Computed values

| Formula | Space group | System | Theory | Work function [eV] |
|---|---|---|---|---|
| tetragonal IrAu<sub>4</sub>Zn<sub>5</sub> | P4/mmm | (001) facet, outermost layer Au, subsurface Zn, Au, Zn and Au | r2SCAN | 4.82 |
| tetragonal NbRhIr<sub>2</sub> | P4/mmm | (100) facet, outermost layer half a layer of RhIr, subsurface NbIr | r2SCAN | 4.37 |
| tetragonal PdPtAgZn | P4mm | (100) facet, outermost layer AgZn, subsurface PdPt | r2SCAN | 4.10 |
| orthorhombic CuNiS<sub>2</sub> | Cmc2<sub>1</sub> | (021) facet, outermost layer Cu, subsurface S | r2SCAN | 5.56 |
| CaZnGe | P-6m2 | (10-11) surface, ending in Ca over half a plane of Zn and ZnGe | r2SCAN | 3.13 |
| orthorhombic LaNiIn<sub>4</sub> | Cmcm | (112) facet, outermost layer In, subsurface Ni | r2SCAN | 3.95 |
| tetragonal Ti<sub>3</sub>Pd<sub>5</sub> | P4/mmm | (100) facet, outermost layer Ti<sub>2</sub>Pd<sub>2</sub>, subsurface TiPd<sub>3</sub> | r2SCAN | 4.22 |
| trigonal ScMgAu<sub>2</sub>Zn<sub>2</sub> | P-3m1 | (10-11) facet, outermost layer Zn, subsurface Au | r2SCAN | 3.79 |